Calculations on TiGe2 (space group I4/mmm) with WC yield a ΔHf of -0.34 eV/atom.
With SevenNet-0 (machine-learned potential), we obtain for Co3NiGe4 (space group C2/m) a ΔHf of -0.27 eV/atom.
With vdW-DF2, we obtain for cubic Pd6Sc2B (space group Fm-3m) (remark: doubtful: it includes the strain energy of another functional's geometry) a ΔHf of -0.67 eV/atom.
With PBEsol, we obtain for rhombohedral ZnRh4Sc3 (space group R-3m) a ΔHf of -0.91 eV/atom.
As measured, Zr2Si (I4/mcm) has a formation enthalpy of -210 kJ/mol (298 K). Calculations on tetragonal Zr2Si (space group I4/mmm) with PBEsol yield a ΔHf of -0.76 eV/atom.
Calculations on tetragonal Ag3Ir4W (space group I4/mmm) with r2SCAN yield a ΔHf of 0.34 eV/atom.
Calculations on tetragonal Ga2CuRh2MnTi2 (space group P-4m2) with HSE06 yield a ΔHf of -0.56 eV/atom.
Calculations on Ni4Al3 (space group I4/mmm) with PBEsol yield a ΔHf of -0.42 eV/atom.